{"formula": "PtIrAgCu", "sg": "#156", "xc": "LDA", "density of states within about 0.2 eV of the Fermi level [states/eV per atom]": 1.196, "mean Fermi velocity [10⁵ m/s]": 2.863, "largest spin moment on one atom [μB]": 0.000}